DFT results

Crystal; Case; Functional; Remark; Result
free-standing (010) slab of monoclinic (P21/c) HfO2 with 6 cation layers; 2 O replaced by NH on each surface per 26 Å² cell; PBEsol on r2SCAN+rVV10 geometries; "not checked against measurements; sensitive to the arrangement of H"; magnitude of the difference between its faces' vacuum levels 0.00 eV
free-standing (110) slab of monoclinic (P21/c) ZrO2 with 8 cation layers; H2O adsorbed on both faces, 2 per 39 Å² on each; r2SCAN+rVV10; "not checked against measurements; sensitive to the arrangement of H"; "magnitude of the difference between its faces' vacuum levels 0.02 eV; change in ionisation energy from the bare film (from the bulk band edge, mean of both faces) -0.23 eV"